Simulation summary

Formula  Symmetry  System  Functional  Remark  Result  experimental value
AlBN2  P3m1  (11-20) surface, 5.7 Å film  LAK  doubtful: it includes the strain energy of another functional's geometry  γ_surf 0.61 J m⁻²  -
W3S5Te  Cm  sheet, 1 layer  PET-MAD-S 1.6+D3(BJ) (machine-learned potential)  -  cleavage energy 0.45 J m⁻²  -
tetragonal BiCuOSe(100) slab  #129  t_film = 5.8 Å  vdW-DF-cx  doubtful: it includes the strain energy of another functional's geometry  γ_surf 0.88 J m⁻²  -
orthorhombic GeSc2SeTe3(010) slab  #44  t_film = 5.8 Å  DFT (r2SCAN)  -  ionization potential (IP) 4.78 eV  -
NaSb  P21/c  (001) surface, 11.0 Å film  DFT (r2SCAN)  -  ionization potential (IP) 3.57 eV  -
ZnInAlO4  Imma  -  DFT (r2SCAN)  -  average volume per atom 11.1 A^3/atom  -
hexagonal LaPd3Pt2  #191  -  DFT (PBEsol)  -  formation energy -0.61 eV per atom  -
wurtzite TeZn(11-20) slab  #186  t_film = 10.7 Å  HSE06@PBE  -  electron affinity χ 2.93 eV  TeZn (zincblende, F-43m): electron affinity = 3.53 eV
dhcp Al(0001) slab  #194  t_film = 4.7 Å  PW91  -  γ_surf 0.74 J m⁻²  Al (Fm-3m): mean surface energy = 0.98 J/m²
MoRu3  P63/mmc  (0001) surface, 8.6 Å film  DFT (LDA)  -  electronic DOS in a window of about ±0.2 eV centered on the Fermi energy 0.992 states/eV per atom  -
monoclinic GeO4Sn(010) slab  #14  t_film = 9.4 Å  DFT (PBEsol)  -  ionization potential (IP) 7.84 eV  -
trigonal Cd3HgS3Se  #156  -  DFT (PBE)  doubtful: it includes the strain energy of another functional's geometry  formation energy -0.51 eV per atom  -
monoclinic CN5Zr6  #12  -  SevenNet-0 (machine-learned potential)  -  formation energy -1.60 eV per atom  -
Ni  -  substitutional Au, site fraction 1/27  DFT (LDA)  -  a-axis lattice constant 3.455 Å; avg. dopant–NN distance (12 neighbors) 2.497 Å; ΔV/V (per-atom volumes) 2.642 %  -
monoclinic Mo2S3Se3W  #8  ultrathin sheet, 1-layer-thick film  optB88-vdW  doubtful  electron affinity χ 3.66 eV  -
orthorhombic NiPdSi2  #26  -  DFT (PBE)  doubtful: it includes the strain energy of another functional's geometry  formation energy -0.50 eV per atom  -